Simulation summary

According to HSE06+D3(BJ), TiTeSe2S2 (P-1) (+2.4% biaxial strain in the (100) plane) has a theoretical bandgap of 0.49 eV.
At the r2SCAN+D3(BJ) level, HSbS2 (C2/m) (+2.4% biaxial strain in the (010) plane) shows a volume per atom of 21.9 Å^3/atom.
According to r2SCAN, NbSbP2O10 (P4mm) has a theoretical lowest direct bandgap of 2.296 eV.
At the SevenNet-l3i5 (machine-learned potential) level, GaB2P2Sb (P3m1) (remark: without LO-TO splitting) shows a highest phonon wavenumber at q = 0 (without LO–TO splitting) of 646 cm^-1.